Calculated properties

Within r2SCAN, Cs2PtI3F3 [Fmm2] is found to have a ΔE$_{f}$ of -1.67 eV/atom.
monoclinic LiTaP$_{3}$O$_{10}$H [C2, No. 5] was studied in PBEsol, where its ΔE$_{f}$ equals -2.01 eV/atom.